Computed values

## ScIn2GaAl2N6 [Cm]
r2SCAN results
hole mass (harmonic mean over directions): 2.041 m_e
energy of mixing from ScGa3Al2N6 and ScIn3Al2N6 in the Cm structure: 1.483 meV/atom

## Mg2CdZn3O6 [P31m]
WC results
hole mass (harmonic mean over directions): 0.603 m_e

## glaserite-type K3NaSe2O8 [P-3m1]
r2SCAN+rVV10 results
remark: doubtful
hole mass (harmonic mean over directions): 4.497 m_e

## 2H-WSSe [P6_3mc], nanosheet, 2-layer
r2SCAN+D3(BJ) results
hole mass (harmonic mean over directions): 1.151 m_e